DFT results

| formula | space group | case | theory | remark | result |
|---|---|---|---|---|---|
| α-quartz SiO2 | P3_221, no. 154 | complex of C replacing Si and Ga replacing Si, charge 0, C1 symmetry, local vibrational mode: the 2nd highest of 2 | RPBE at r2SCAN's lattice | its lab check passed, but had no case like this | harmonic wavenumber 1332 cm-1 |
| Si(001)-2×1 with adsorbed H on all spectator sites | - | band of the bend of GeH bonded to three Si (2 modes per cell) at the reacting site before the step I* + H* → HI(g) (at facing atoms of two dimer rows (Si-I and Ge-H)), in-plane cell area of 2.4 nm² | PBEsol | - | harmonic wavenumber (intensity-weighted mean) 539 cm-1 |